DFT results

uncoated wurtzite-phase ZnO (10-10), ordered monolayer of the phosphonic acid C11H23O3P (R-PO(OH)2 → RPO3H* + H*, R = undec-10-enyl, H* on a surface anion) by optB88-vdW on rev-vdW-DF2 geometries (remark: this kind of calculation missed its lab check; at one density or more, a proton has passed between the heads, so the equation gives their average form; at one density or more, protons moved, so the layer isn't quite the equation's product) => packing density with the lowest energy per molecule among 2.39, 2.98 and 3.98 2.98 molecules/nm²
hydroxylated rutile SnO2(110), with 4.7 terminal OH and 4.7 bridging OH per nm², ordered monolayer of the aminosilane C8H21NSi (O-H* + R-SiMe2(NMe2) → O-SiMe2R* + HNMe2, R = butyl) by optB88-vdW on rev-vdW-DF2 geometries (remark: this kind of calculation missed its lab check; sensitive to the slab's thickness) => packing density with the lower energy per molecule (2.33 vs. 3.11) 2.33 molecules/nm²
bare monoclinic ZrO2(001) substrate, ordered monolayer of the sulfonic acid C4H10O3S (R-SO3H → RSO3* + H*, R = butyl, H* on a surface anion) by rev-vdW-DF2 (remark: this kind of calculation missed its lab check; at one density or more, includes a rearrangement of the surface) => packing density with the lower energy per molecule (2.48 vs. 3.73) 2.48 molecules/nm²
bare WC(0001), ending in W, ordered monolayer of the phosphonic acid C6H7O3P (R-PO(OH)2 → RPO3H* + ½ H2, R = phenyl) by BEEF-vdW on rev-vdW-DF2 geometries (remark: this kind of calculation missed its lab check) => packing density with the lowest energy per molecule among 3.42, 3.9 and 4.55 4.55 molecules/nm²
clean RuAl(110) surface, ordered monolayer of the phosphonic acid C6H6F9O3P (R-PO(OH)2 → RPO3H* + ½ H2, R = 1H,1H,2H,2H-perfluorohexyl) by optB88-vdW on rev-vdW-DF2 geometries (remark: this kind of calculation missed its lab check; r2SCAN+rVV10's magnetism here may be an artefact) => packing density with the lowest energy per molecule among 2.28, 2.66 and 3.19 3.19 molecules/nm²
Si(111), with one OH on each top Si atom, ordered monolayer of the aminosilane C8H21NSi (O-H* + R-SiMe2(NMe2) → O-SiMe2R* + HNMe2, R = butyl) by r²SCAN+rVV10 on rev-vdW-DF2 geometries (remark: this kind of calculation missed its lab check) => packing density with the lowest energy per molecule among 2.23, 2.61 and 3.13 2.23 molecules/nm²
bare β-Mo2N-type tetragonal W2N(001), ordered monolayer of the amine C18H39N (R-NH2 → RNH2*, R = octadecyl) by optB88-vdW on rev-vdW-DF2 geometries (remark: this kind of calculation missed its lab check) => packing density with the lower energy per molecule (3.64 vs. 5.46) 3.64 molecules/nm²
clean θ-TaN(0001) (Ta-terminated), ordered monolayer of the carboxylic acid C11H5F17O2 (R-COOH → RCOO* + ½ H2, R = 1H,1H,2H,2H-perfluorodecyl) by BEEF-vdW on rev-vdW-DF2 geometries (remark: this kind of calculation missed its lab check; at one density or more, a carboxylate has bent over, and binds through its carbon too) => packing density with the lowest energy per molecule among 2.69, 3.36 and 3.84 3.36 molecules/nm²
bare rutile TiO2(110), ordered monolayer of the thiol C7H8S (R-SH → RS* + H*, R = benzyl, H* on a surface anion) by optB88-vdW on rev-vdW-DF2 geometries (remark: this kind of calculation missed its lab check; sensitive to the slab's thickness; at one density or more, not every molecule is bonded to the surface; at one density or more, protons moved, so the layer isn't quite the equation's product) => packing density with the lowest energy per molecule among 2.61, 3.49 and 5.23 3.49 molecules/nm²